Computed values

compound; space group; theory; result
HoPd2Si2; I4/mmm; r2SCAN; "average Ho Bader charge 1.70 e; average Pd Bader charge -0.84 e; average Si Bader charge -0.01 e"
KTlWSe4; P2_1/m; r2SCAN+rVV10; "average K Bader charge 0.82 e; average Tl Bader charge 0.64 e; average W Bader charge 1.45 e; average Se Bader charge -0.73 e"
CuAu4Sn; Pmmm; r2SCAN; "average Cu Bader charge 0.42 e; average Au Bader charge -0.25 e; average Sn Bader charge 0.58 e"
Bi3ReO8; I213; r2SCAN; "average Bi Bader charge 1.97 e; average Re Bader charge 2.93 e; average O Bader charge -1.10 e"
Y5IrIn4; P4/mmm; r2SCAN; "average Y Bader charge 1.46 e; average Ir Bader charge -2.07 e; average In Bader charge -1.30 e"
Mn2Pd2PtAu2; C2/m; r2SCAN; "average Mn Bader charge 0.98 e; average Pd Bader charge -0.27 e; average Pt Bader charge -0.78 e; average Au Bader charge -0.32 e"
Zn3OF4; Cc; r2SCAN; "average Zn Bader charge 1.46 e; average O Bader charge -1.25 e; average F Bader charge -0.78 e"
Mg5Pd6Si; Cmmm; r2SCAN; "average Mg Bader charge 1.59 e; average Pd Bader charge -1.38 e; average Si Bader charge 0.36 e"